{"formula": "HfNbSe4", "sg": "P2/m, #10", "xc": "r²SCAN", "remark": "doubtful: it includes the strain energy of another functional's geometry", "E_f [eV atom⁻¹]": -1.22}